Calculated properties

Task: estimate the DD-PBE0 on HSE06 geometries result for a pair made of the H interstitial and interstitial N in wurtzite AlN in P6_3mc (charge +1, spin 1/2, about C1 symmetry, nucleus: Al with 4 N at 1.83 to 1.90 Å, 2.66 Å from the atom with the most spin).
Answer: ²⁷Al nuclear quadrupole coupling constant (NQCC) 13.0 MHz and spin density integrated over the atom's Voronoi cell 0.018 electrons

Task: estimate the r2SCAN on HSE06 geometries result for C on Al's site next to interstitial H in α-Al2O3 in R-3c (charge -1, spin 1/2, about C1 symmetry, nucleus: Al with 6 O at 1.77 to 2.04 Å, 2.79 Å from the atom with the most spin) (remark: this charge is never the stable one).
Answer: ²⁷Al nuclear quadrupole coupling constant (NQCC) -5.54 MHz and spin density integrated over the atom's Voronoi cell 0.009 electrons